Simulation summary

With DFT-HSE06, we obtain for substitutional Ge on the N site in wurtzite GaN (P6_3mc, No. 186) (charge +2, spin 3/2, about C3v symmetry, nucleus: Ga with 3 N at 1.90 Å and 1 Ge at 2.39 Å, 2.39 Å from the atom with the most spin, mean of 3 alike) (remark: the isotropic part lacks core polarization) a smallest-magnitude principal value of the ⁶⁹Ga hyperfine tensor of 8.89 MHz, a ⁶⁹Ga principal hyperfine coupling constant (second largest in magnitude) of -44.3 MHz and a gallium-69 hyperfine parameter along the principal axis of strongest coupling of -44.4 MHz.